Ta adatom on Cu(110) | RPBE (remark: the same calculation in r2SCAN+rVV10 missed its lab check on barriers; the adatom is metastable, as it's lower once it enters or rearranges the surface) | hopping diffusion barrier in the easiest direction 0.047 eV | hopping diffusion barrier in the second easiest direction 2.020 eV | barrier for exchange with a surface atom 0.047 eV
Mo adatom on pseudomorphic 2 ML Ag/Ru(0001) | RPBE (remark: not checked against measurements; a lower route may have been missed; a lower site may have been missed; the adatom is metastable, as it's lower once it enters or rearranges the surface; the added element's arrangement is assumed) | hopping diffusion barrier in the easiest direction 0.263 eV | barrier for exchange with a surface atom 0.161 eV
single W adatom on In-substituted Mo(110) (In in 1/4 of the top layer) | PBEsol (remark: not checked against measurements; the added element's arrangement is assumed) | hopping diffusion barrier in the easiest direction 2.244 eV | barrier for exchange with a surface atom 2.342 eV